DFT results

With PBE+D3(BJ), we obtain for monoclinic ScB2N3 (space group #8) a mean distance from the Sc site to its 3 nearest neighbours of 2.105 Å. With PBE+D3(BJ), we obtain for monoclinic ScB7N8 (space group #8) a mean distance from the Sc site to its 3 nearest neighbours of 2.001 Å. With PBE+D3(BJ), we obtain for monoclinic Sc2Sb2Se3Te3 (space group #8) a mean distance from the Sc site to its 3 nearest neighbours of 2.770 Å.